Calculated properties

crystal & system & functional & remark & result \\
\hline
the gas-phase dissociative electron attachment e⁻ + SbO2 → SbO⁻ + O & - & r²SCAN-D4//ωB97X-D3(BJ) & not checked against measurements & thermodynamic threshold energy at 0 K 1.62 eV \\
H⁻ formation from gas-phase SnHF$_{2}$⁻ by neutral loss of SnF$_{2}$ & - & ωB97M-V//ωB97X-D3(BJ) & not checked against measurements & 0 K dissociation energy 3.05 eV \\
bare Mo(110) versus amorphous SiO2 with 4.1 OH per nm² & initial uptake of trimethylgallium after the inhibitor aniline (100 Pa; a layer with a one-molecule gap in each cell wherever it stays), precursor at 10 Pa & transition-state theory on rev-vdW-DF2//r²SCAN+rVV10 (no better than guessing on published processes) & this method missed its lab check on sticking probabilities; first steps on ideal surfaces, not a film's selectivity; one patch of a glass that a learned potential made; the slab has a lower form; this approach missed its lab check on selectivity; uptake on Mo(110) may be too high & lg of the substrate-to-substrate uptake rate ratio, Mo(110) divided by SiO$_{2}$, T = 150 °C 1.4; lg of the substrate-to-substrate uptake rate ratio, Mo(110) divided by SiO$_{2}$, T = 250 °C 2.1 \\
Pt adatom on free-standing h-BN monolayer containing a four-atom nanopore (one N and its three nearest neighbours) with O in place of its 6 rim atoms & - & rev-vdW-DF2 on r²SCAN+rVV10 geometries & the same calculation in r2SCAN+rVV10 missed its lab check & binding strength at the deepest site, measured from the isolated atom (positive if bound) 1.10 eV; ΔE$_{TS}$ for atom permeation, referenced to the gas-phase atom -0.31 eV; energy at the most stable site relative to an adatom on the pristine sheet 0.69 eV; energy at the through-sheet saddle point with respect to an adatom on the defect-free sheet 1.47 eV \\
bare monoclinic HfO2(-111) & surface O atom (bonded to 2 Hf, and to Hf of the adsorbate; level with the adsorbate-free surface's top heavy atom) beside intact adsorbed HfCl4, coverage 0.76 per nm² & PBEsol ΔSCF on r²SCAN+rVV10 geometries & its lab check passed, but had no case like this; partly dissociated, with a bond stretched by over 18% & O 1s XPS binding energy referred to the vacuum level of the surface before adsorption and calibrated to a single measured peak 535.76 eV; O 1s CLS relative to the substrate component 0.11 eV \\
bare W(110) & Mo(C6H6)2 adsorbed on a full inhibitor layer of acetic acid (bound by AcOH → C2H3O2* + ½ H2; 7.4 per nm²), less one molecule per cell,, 1.48 nm² cell & r²SCAN+rVV10 & not checked against measurements; a structure isn't fully relaxed & adsorption energy for molecular (undissociated) adsorption, negative if favourable -0.40 eV \\
structural model 2 of SiO$_{2}$ on (001)-oriented Si & O atom (bonded to 2 Si at 1.62 to 1.63 Å with an angle of 139°; 3.3 Å from the defect's centre; 1.6 Å into the amorphous SiO2 from the interface) at a Si dangling bond (backed by three Si, a centre of the Pb family) (charge 0; spin moment 1 μB; 1.3 Å into the Si from the interface) in a stack & PBEsol ΔSCF on HSE06 geometries & atoms' shifts narrowly missed their lab check; one small model of the interface & O 1s binding energy shift due to initial-state effects, relative to the line averaged over the interior of the amorphous SiO$_{2}$ before the defect is introduced 0.21 eV; final-state contribution to the O 1s core-level shift relative to the mean line inside defect-free amorphous SiO$_{2}$ -0.90 eV \\
CHCCH adsorbed on Al-terminated RuAl(100) & - & r²SCAN+rVV10//rev-vdW-DF2 & the same calculation in rev-vdW-DF2 missed its lab check & formation energy with CH$_{4}$(g) and H$_{2}$(g) as reference states 4.88 eV \\
bare amorphous InGaZnO4 & F atom (bonded to W, and to Zn of the surface) of intact adsorbed WF6, coverage 0.86 per nm² & r²SCAN ΔSCF on r²SCAN+rVV10 geometries & its lab check passed, but had no case like this; one small patch, and a learned potential made the glass; partly dissociated, with a bond stretched by over 18%; a bond of the surface opens & F 1s XPS binding energy referred to the vacuum level of the surface before adsorption and calibrated to a single measured peak 691.31 eV \\
the reaction CH3C(CH2)CH3* → CH3C(CH2)CH2* + H* on Al-terminated θ-CuAl2(001) & - & harmonic transition-state theory on rev-vdW-DF2 & this method missed its lab check on barriers & 200 °C forward rate constant, log10(k/s⁻¹) 2.7; 300 °C forward rate constant, log10(k/s⁻¹) 4.7; 400 °C forward rate constant, log10(k/s⁻¹) 6.1; 300 °C reverse rate constant per site at unit coverages, log10(k/s⁻¹) 5.4; log10 of the fraction of gas-phase collisions with the surface that lead to reaction at 300 °C -4.6 \\
gas-phase dissociative ionization e⁻ + Zr(OtBu)3 → Zr(OtBu)2⁺ + OtBu + 2 e⁻ & - & ωB97M-V//ωB97X-D3(BJ) & not checked against measurements & thermodynamic threshold energy at 0 K 10.77 eV \\
amorphous indium gallium zinc oxide with an atomic ratio of In:Ga:Zn = 1:3:2 & Zn atom (bonded to 4 O; 3.25 Å from the defect) at an O vacancy holding one H (charge +1; as H on metal; the missing O was bonded to 1 In, 1 Ga and 1 Zn; nearest metals Zn at 1.8 Å, In at 2.2 Å, Ga at 2.7 Å, Zn at 3.3 Å and Zn at 3.7 Å) & HSE06 on r²SCAN geometries & such values missed their lab check; a learned potential made the glass & ⁶⁷Zn NQCC (C_Q) 15.5 MHz \\
CH$_{3}$CH$_{2}$OH* + Cl* -> CH$_{3}$CH$_{2}$O* + HCl* on Ru (0001) & - & rev-vdW-DF2 & not checked against measurements & reaction energy for separately adsorbed reactants and products 1.26 eV \\
an adlayer of atomic H on Si-terminated ZrSi2(021) (axes c < a < b) & 0.92 nm² cell & rev-vdW-DF2 & the surface itself rearranges & electron work function at a surface coverage of 10.9 nm⁻² 4.54 eV; mean net charge per adsorbate from Bader analysis, coverage 10.9 per nm² -0.63 e; electron work function at a surface coverage of 15.3 nm⁻² 4.47 eV; mean net charge per adsorbate from Bader analysis, coverage 15.3 per nm² -0.63 e; electron work function at a surface coverage of 22.9 nm⁻² 4.58 eV; mean net charge per adsorbate from Bader analysis, coverage 22.9 per nm² -0.62 e \\
amorphous indium gallium zinc oxide with an atomic ratio of In:Ga:Zn = 4:2:3 & Ga atom (neighbours O at 1.84, 1.85, 1.90 and 1.90 Å; nearest metal In at 3.07 Å), no defects, quench #3 & LAK ΔSCF on r²SCAN geometries & not checked against measurements; a learned potential made the glass & gallium 2p core-level binding energy minus its mean value in the film without defects -0.05 eV \\
ZB InP & point defect H$_{i}$, net magnetization 1 μB (q = 0), 0 μB (q = -1), metastable geometry for q = 0 & HISS & one charge is never the lowest (negative U); from an extrapolated curve; such barriers missed their lab check, and real ones can be far lower & classical barrier to hole trapping by the defect in charge state -1, from configuration-coordinate curves 0.03 eV \\